First-principles data

compound, case, method, remark, binding energy (positive if bound) relative to interstitial H 3.2 Å into the amorphous SiO2 (Fermi level at the VBM of monoclinic HfO2) [eV]
an O vacancy with added H near the interface of monoclinic HfO2(001) on amorphous SiO2, 2.0 Å into the amorphous SiO2 from interface 1, hybrid DFT (HSE06), one site in one model; the passivant doesn't stay bonded at the defect; includes a wider rearrangement of the stack; not checked against measurements, -0.58